DFT results

compound; space group; method; remark; formation energy [eV/atom]
Pb2SO; Pmc21; DFT-LDA; doubtful: it includes the strain energy of another functional's geometry; -0.78
MgZrSb₂; R3̄m; DFT (PBEsol); -; -0.42